DFT results

compound, symmetry, system, theory, E_vac − E_VBM [eV]
tetragonal In2TeS2, I41md, "(001) facet, outermost layer half a plane of In, subsurface 2 S, from the bulk band edges", HSE, 6.50
monoclinic CH3NH3AsO2·H2O, P21, "(100) facet, outermost layer half a plane of H, subsurface half a plane of H, C (out of CN), N (out of CN), half a plane of H, half a plane of H and O, from the bulk band edges", r2SCAN+rVV10, 4.13
Ba2MgAl2As4, C2/m, "(20-1) surface, ending in half a plane of Mg over As, from the bulk band edges", HSE, 3.57
triclinic C10H8CoN8O2, P-1, "(100) facet, outermost layer half a plane of O2H2, subsurface half a plane of H, CNH2 (out of C2N2H2), half a plane of C, H, CN (out of C2N2H2), half a plane of H, H, half a plane of O2H2 and N, from the bulk band edges", r2SCAN+rVV10, 5.24